Simulation summary

Calculations on orthorhombic TiIn(001) surface [Pmma] (10.2 Å thick film) with HSE06 yield a work function of 4.75 eV.

With SCAN+rVV10, we obtain for a gold-for-tantalum substitution in trigonal TaSi2 [P3112] (1 of 9 replaced) an electronic density of states near the Fermi level (within about 0.4 eV) of 0.289 states/eV per atom.

When CeO2 (Fm-3m) is measured, the mean surface energy is 0.86 J/m² (surface enthalpy, hydrated surface, averaged over facets, calorimetry on nanoparticles). With HSE06, we obtain for the (311) surface plane of ceria (CeO2) [Fm-3m] (9.8 Å thick film) a surface energy σ of 1.53 J/m².

With r²SCAN+D4, we obtain for an arsenic-for-sulfur substitution (site 3 of 4) in monoclinic HgZn3S4 [Pm] (1 of 16 replaced) a calculated widest band gap in the vicinity of the Fermi level of 1.512 eV and a calculated energy gap between occupied and unoccupied states of 0.000 eV.

With HSE06, we obtain for Ni substituting for Cu (site 9 of 10) in AgCu19 [P-1] (1 in 38) an electronic density of states near the Fermi level (within about 0.4 eV) of 0.236 states/eV per atom.

With MS0, we obtain for MgTl2Cl4 [C2/m] (remark: doubtful: it includes the strain energy of another functional's geometry) an enthalpy of formation of -1.43 eV/atom.

Calculations on tetragonal Sr2Sb2Te(100) surface [I4/mmm] (8.6 Å thick film) with HSE06 yield a CBM depth below vacuum of 3.68 eV.

With r2SCAN, we obtain for rhombohedral ScCrAs2(11-20) surface [R-3m] (5.6 Å thick film) a total magnetic moment per atom of 0.82 μB per atom.

Calculations on orthorhombic Fe5CoAl6 [Cmmm] with PET-OMat-S (machine-learned potential) yield a cell volume per atom of 11.8 A^3/atom.

With r²SCAN+SOC, we obtain for a hafnium-for-niobium substitution in hexagonal NbNiB [P-62m] (1 of 9 replaced) (remark: doubtful: it includes the strain energy of another functional's geometry) a ΔE_sub of -0.24 eV.

Calculations on orthorhombic Y3RhPd2InSn2 [Amm2] with r2SCAN yield an electronic density of states near the Fermi level (within about 0.2 eV) of 0.477 states/eV per atom.

Calculations on monoclinic Y4CTe2(110) surface [C2/m] (10.9 Å thick film) with vdW-DF-cx (remark: doubtful: it includes the strain energy of another functional's geometry) yield a surface energy σ of 1.26 J/m².

Calculations on Mg4TeSeS10 [P-1] with PBEsol yield an enthalpy of formation of -0.57 eV/atom.

Calculations on orthorhombic Mn2Pt6Ni(001) surface [Fmmm] (11.6 Å thick film) with PBEsol+DMFT (remark: not the ground state) yield a largest local d moment surviving at long times in the paramagnet of 4.068 Bohr magnetons and a max. d-shell μ_inst of 4.157 Bohr magnetons.

Calculations on Cd substituting for In (site 2 of 3) in In3Ga2Al3As8 [P222] (1 in 6) with r²SCAN+D3(BJ) yield a ΔE_sub of 0.98 eV.

With r²SCAN+D3(BJ), we obtain for monoclinic HfV2O6 [C2/m] a total magnetic moment per atom of 0.22 μB per atom.

With LDA, we obtain for a neutral Ga vacancy (next to 2 N) in Ga5NAs4 [Imm2] (30-atom cell) an electronic density of states near the Fermi level (within about 0.4 eV) of 0.251 states/eV per atom.

With MEAM (force field), we obtain for monoclinic Mn6Fe6Co2Ni [Cm] a cell volume per atom of 11.9 A^3/atom.

Calculations on orthorhombic TiCoGeSi(100) surface [Pmn21] (3.8 Å thick film) with PBEsol yield a work function of 4.66 eV.

Calculations on a neutral nitrogen vacancy defect (site 4 of 4) in rhombohedral InAl2N3 [R3] (24-atom supercell) with r2SCAN yield a mean outward displacement of first-shell atoms from the defect site of 0.094 Å and a max. displacement of host atoms of 0.116 Å.

With PBEsol, we obtain for a neutral rubidium vacancy defect in tetragonal RbLiCl2 [P4/nmm] (32-atom supercell, referenced to the pure elements) an E_f of 5.13 eV.

Calculations on the (10-10) surface of CoPt2 [P-62m] (12.6 Å film) with MACE-MPA-0 (machine-learned potential) yield a surface energy σ of 1.88 J/m².

Calculations on a neutral Ge-on-Si antisite (site 1 of 3) in GeSi3C [R-3m] (40-atom cell, from the pure elements) with PET-OMAD-S (machine-learned potential) yield an E_f of 0.15 eV.

Calculations on the neutral fluorine self-interstitial in cubic Cs2CdNiF6 [Fm-3m] (30-atom supercell) with r2SCAN (remark: not the ground state) yield a max. displacement of host atoms of 0.608 Å.